SnRb2Cl4I2 (space group I4/mmm, #139) by OFR2 => hole mass (harmonic mean over directions) 1.096 m_e, median energy of the optical transitions 7.626 eV
Zn5Hg2Se2Te5 (space group R3m, #160) by r2SCAN meta-GGA => volume 28.8 Å³/atom
Pd2Pt2Ba2Sb3 (space group I-4m2, #119) by PET-MAD-S 1.6 (machine-learned potential) => shear modulus (Hill average) 27.40 GPa, Young's modulus (Hill average) 73.79 GPa, elastic constant C11 120.8 GPa, elastic constant C12 43.57 GPa, elastic constant C13 67.29 GPa, elastic constant C33 131.7 GPa
TiZrHf2O8 (space group C2/m, #12), +1.5% biaxial strain in the (001) plane by evGW0@r²SCAN => calculated band gap 4.71 eV
sinoite (disilicon dinitride oxide), +1.2% shear strain between [100] and [010] by r2SCAN meta-GGA => electron effective mass 0.46 m_e
Ga6BAs7 (space group R3m, #160) by PET-MAD-S 1.6 (machine-learned potential) (remark: without LO-TO splitting) => highest zone-center phonon 621 cm-1
PdHf (space group P4/nmm, #129), -1.5% biaxial strain in the (110) plane by HSE06 hybrid DFT => density of states within about 0.2 eV of the Fermi level 0.519 states/eV per atom, mean Fermi velocity 3.363 10⁵ m/s, energy relative to the unstrained cell 6.836 meV/atom, mean in-plane stress, positive in tension -4.289 GPa
MnAlBSnO6 (space group R3, #146) by DFT (PBEsol) => formation energy -1.98 eV/atom